Computed values

According to r2SCAN+rVV10, Na3Sr2YbSb2As in Amm2, orthorhombic has a nearest neighbours (Na–As) of 2.96 Å, a nearest neighbours (Yb–As) of 3.06 Å, a nearest neighbours (Na–Sb) of 3.10 Å and a nearest neighbours (Sr–As) of 3.29 Å.